{"compound": "S migration along Si¹⁺–O–Si⁴⁺ at the Si(110)/SiO2 interface (model A, crossing 28, Si–O–Si angle 150°)", "method": "r2SCAN (CP2K, on a learned potential's structure)", "migration barrier [eV]": 1.76}
{"compound": "B migration along the Si⁰-Si¹⁺-O pathway at the Si(001)/SiO2 interface (model B, entry 66: Si-Si bond length 2.44 Å, Si-O-Si bond angle 167°) in charge state +1", "method": "r2SCAN (CP2K, relaxed, arrangements: 3, mesh: 1, test path: True)", "migration barrier [eV]": 1.12}